Computed values

When the reaction MoF6 → MoF5* + F* at a full inhibitor layer of acetic acid (bound by AcOH + OH* → C2H3O2* + H2O; 3.4 per nm²), less one molecule per cell, on amorphous SiO2 with 4.1 OH/nm² (slab cell with a surface area of 1.45 nm²) is calculated with r2SCAN+rVV10 (remark: an unconfirmed saddle; one patch of a glass that a learned potential made; the slab has a lower form), the Bader charge of the reacting Si atom at the transition state is 3.32 e, the Bader charge of the reacting O atom at the transition state is -1.34 e, the Bader charge of the reacting Mo atom at the transition state is 3.17 e and the Bader charge of the reacting F atom at the transition state is -0.84 e. We ran r2SCAN+rVV10 on the etch step (*N)2(*NH)Si(OH) + HF(g) → (*N)2(*NH)SiF + H2O(g) (HF replacing OH, with a neighbouring group of the surface as the proton's relay) on (0001) face of beta-Si3N4 carrying 6.0 OH and 6.0 NH groups per square nanometer (1.50 nm² slab model) (remark: the saddle covers only a later part of the step; the surface is metastable, as it has a lower form; charges from the smooth valence density) and found that its Bader charge of the reacting Si atom at the transition state is 3.12 e, its Bader charge of the reacting N atom at the transition state is -1.92 e, its Bader charge of the reacting O atom at the transition state is -1.38 e and its Bader charge of the reacting F atom at the transition state is -0.86 e. When the reaction Br* + H* → HBr(g) (recombinative desorption) at an atom of a step's edge and the lower terrace's nearest (Si-Br and C-H) on otherwise hydrogen-terminated 4H-SiC(000-1) surface with steps one bilayer high (lateral cell area of 2.62 nm²) is calculated with r2SCAN+rVV10, the Bader charge of the reacting Si atom at the transition state is 2.28 e, the Bader charge of the reacting C atom at the transition state is -2.36 e, the Bader charge of the reacting H atom at the transition state is 0.16 e and the Bader charge of the reacting Br atom at the transition state is -0.26 e. We ran r2SCAN+rVV10 on the reaction SiMe2(NMe2)2 → SiMe2(NMe2)* + NMe2* (SiMe2(NMe2)2 = bis(dimethylamino)dimethylsilane) on bare platinum(111) (slab cell with a surface area of 1.07 nm²) (remark: its electronic state is in doubt) and found that its Bader charge of the reacting Si atom at the transition state is 2.65 e and its Bader charge of the reacting N atom at the transition state is -1.03 e.